Simulation summary

Compound  Space group  Case  Functional  Result
CrB-type PrNi  -  (110) face, outermost layer Pr, subsurface Ni  r²SCAN  Δz of surface Pr (positive away from the slab center) -0.08 Å
CdBeS2  I-42d, tetragonal  (102) face, outermost layer S, subsurface Cd2Be2S2  r²SCAN  Δz of surface S (positive away from the slab center) 0.08 Å